Y<sub>2</sub>SnSe<sub>4</sub> [Cmcm]; r2SCAN+rVV10; calculated least direct gap with spin-orbit coupling 1.63 eV
Pd9Au2Sb [P4/mmm]; r²SCAN; electrons per atom (filled shells, Pd 4d) 9.4; band centre from the Fermi level (filled shells, Pd 4d) -2.46 eV; electrons per atom (filled shells, Au 5d) 9.7; band centre from the Fermi level (filled shells, Au 5d) -4.04 eV; electrons per atom (filled shells, Sb 5s) 1.6; band centre from the Fermi level (filled shells, Sb 5s) -10.14 eV